First-principles data

- trigonal AuCu₃Sn₂Bi₂ (P3m1, No. 156), (112̄0) surface plane, 4.3 Å slab: r2SCAN work function 4.31 eV
- monoclinic La₆Sc₃Pd₂Ir₁₀Sb₉ (P2, No. 3), well-separated dopants: PBEsol (remark: doubtful) energy of the pair relative to the two isolated defects 0.097 eV
- trigonal Ir₂HgO₆ (P3̄1m, No. 162), neutral iridium self-interstitial (Irᵢ), 27-atom supercell, referenced to the pure elements: LDA (remark: doubtful: it includes the strain energy of another functional's geometry) formation enthalpy -0.07 eV
- CoPdSi (P4/nmm), (100) surface, 7.0 Å film: PBEsol density of states within about 0.2 eV of the Fermi energy 0.933 states/eV per atom
- rhombohedral HfZrVSe₆ (R3, No. 146): r2SCAN+D3(BJ) (remark: doubtful: the cells may be in different spin or electronic states, so their differences needn't come from the stated change) density of states within about 0.4 eV of the Fermi energy 0.377 states/eV per atom, spin polarization P close to the Fermi level 70.33 %, largest local magnetic moment (spin contribution) 1.467 μB, enthalpy of mixing ΔH_mix from the R3̄ end members Zr₂VSe₆ and Hf₂VSe₆ -4.302 meV per atom
- orthorhombic K₂NaFeO₃ (Cmme, No. 67), sulfur incorporated on the oxygen sublattice (S_O) (next to 1 Fe), 1/12 substitution: DD-r2SCANH calculated largest gap near E_F 4.853 eV, calculated gap between the highest occupied and lowest unoccupied levels 4.853 eV, total spin magnetic moment of the cell 0.000 μB, largest local magnetic moment (spin contribution) 3.954 μB
- tetragonal Sc₅Ag₄Zn (P4/mmm, No. 123), (101) surface plane, 13.2 Å slab: SOGGA density of states within about 0.2 eV of the Fermi energy 1.068 states/eV per atom
- tetragonal Sc₃Rh₂Ag (P4/mmm, No. 123), neutral rhodium vacancy (V_Rh), 24-atom supercell, referenced to the pure elements: HSE06 (remark: doubtful: it includes the strain energy of another functional's geometry) formation enthalpy 3.08 eV